When a freestanding sheet of Hf2ZrS6 is calculated with PBE (remark: doubtful), the me* is 0.45 m_e.
We ran PBE+D3(BJ) on MoSbBr (space group P-6m2) and found that its unit cell dimension a is 3.239 Å, its c-axis length is 14.26 Å, its ρ_calc is 7.629 g/cm3, its mean nearest-neighbour (NN) spacing is 2.717 Å, its minimum first-shell distance around Mo is 2.651 Å and its distance from molybdenum to the furthest atom in its first coordination sphere is 2.784 Å.
When CoNi3Si8 (space group Pm-3m) (+0.5% biaxial strain in the (001) plane) is calculated with GFN1-xTB (tight binding), the mean atomic volume is 14.5 A^3/atom.
When FeCoB2 (space group I-4m2) is calculated with revPBE, the electronic DOS in a window of about ±0.2 eV centered on the Fermi energy is 0.529 states/eV per atom, the electron spin polarization in an energy window around EF is -44.31 % and the largest atomic spin magnetic moment is 1.523 μB.